Calculated properties

Crystal	Space group	Theory	Shear modulus [GPa]	Young's modulus [GPa]
C2NZr3	Immm	r²SCAN	186	444
EuMg	Pm-3m	r²SCAN	18	43
LiNaO2Rb2	P4/nmm	r²SCAN	18	45
2H-LiNbSe2	-	r²SCAN	50.3	122
CuLuSe2	P3m1	r²SCAN	32	83
HfNi2Si2	I4/mmm	r²SCAN	86	224
AsCoO6V	P4_2nm	GGA-PBE	121	306
Cs2HgPo4Sn	C222	r2SCAN+rVV10	10	26